{"compound": "Tl2PdF5", "space_group": "P4/mmm", "method": "HSE06 hybrid DFT", "theoretical smallest direct gap [eV]": 3.01}
{"compound": "CdIn₄Sb₄Se", "space_group": "R3m, rhombohedral", "method": "HSE06 hybrid DFT", "theoretical smallest direct gap [eV]": 0.32, "theoretical band gap including spin-orbit coupling [eV]": 0.06, "theoretical smallest direct gap including spin–orbit coupling (SOC) [eV]": 0.06}
{"compound": "Rb₃LiMn₂Cl₈", "space_group": "P3̄m1, trigonal", "method": "r2SCAN+U+rVV10", "theoretical smallest direct gap [eV]": 4.63}
{"compound": "Rb₂BiNpO₆", "space_group": "Fm3̄m, cubic", "method": "r2SCAN meta-GGA", "theoretical smallest direct gap [eV]": 0.86, "theoretical band gap including spin-orbit coupling [eV]": 0.70}
{"compound": "Sr₃Ga₃Ge₂TaO₁₄", "space_group": "P321, trigonal", "method": "HSE06 hybrid DFT", "theoretical smallest direct gap [eV]": 5.45, "theoretical band gap including spin-orbit coupling [eV]": 5.37, "theoretical smallest direct gap including spin–orbit coupling (SOC) [eV]": 5.44}
{"compound": "C₁₄H₁₄O₂S", "space_group": "Pc, monoclinic", "method": "HSE06 hybrid DFT", "theoretical smallest direct gap [eV]": 4.82, "theoretical band gap including spin-orbit coupling [eV]": 4.78}
{"compound": "Fr₂RuCl₆", "space_group": "Fm3̄m, cubic", "method": "HSE06 hybrid DFT", "theoretical smallest direct gap [eV]": 1.84}
{"compound": "KAgMgS₂", "space_group": "P2/c, monoclinic", "method": "r2SCAN+rVV10", "theoretical smallest direct gap [eV]": 2.63}
{"compound": "NiIn2Se4", "space_group": "P1", "method": "HSE06 hybrid DFT", "theoretical smallest direct gap [eV]": 1.82}
{"compound": "Ag₅Cu₃(PO₄)₄", "space_group": "C2/c, monoclinic", "method": "HSE06 hybrid DFT", "theoretical smallest direct gap [eV]": 0.72}
{"compound": "Li2MgNpS4", "space_group": "P2/m", "method": "HSE06 hybrid DFT", "theoretical smallest direct gap [eV]": 2.57}
{"compound": "BaLaAgTe₃", "space_group": "Cmcm, orthorhombic", "method": "r2SCAN+rVV10", "theoretical smallest direct gap [eV]": 1.56, "theoretical band gap including spin-orbit coupling [eV]": 1.07}
{"compound": "NaMgUBr₆", "space_group": "P3̄1c, trigonal", "method": "r2SCAN+U", "theoretical smallest direct gap [eV]": 2.51, "theoretical band gap including spin-orbit coupling [eV]": 2.19}
{"compound": "C4H8I2N4Zn", "space_group": "P21/c", "method": "r2SCAN+rVV10", "theoretical smallest direct gap [eV]": 4.25, "theoretical band gap including spin-orbit coupling [eV]": 4.02}
{"compound": "Tl₅IBr₄", "space_group": "I4/mmm, tetragonal", "method": "HSE06 hybrid DFT", "theoretical smallest direct gap [eV]": 2.26, "theoretical band gap including spin-orbit coupling [eV]": 1.99, "theoretical smallest direct gap including spin–orbit coupling (SOC) [eV]": 1.99}
{"compound": "CsSrP", "space_group": "P4/nmm, tetragonal", "method": "HSE06 hybrid DFT", "theoretical smallest direct gap [eV]": 2.12, "theoretical band gap including spin-orbit coupling [eV]": 1.97}